{"formula": "In5Bi", "sg": "R32", "case": "neutral In-on-Bi antisite, 24-atom cell, In-rich", "xc": "HSE06 hybrid DFT", "remark": "doubtful: it includes the strain energy of another functional's geometry", "formation energy [eV]": 0.14}